First-principles data

- NiOsSb6 [C2/m, monoclinic], face: (1 0 -1): r2SCAN+rVV10 γ_(10−1) for the most stable termination 0.64 J m⁻², WF of the (10−1) termination with the lowest surface energy 4.54 eV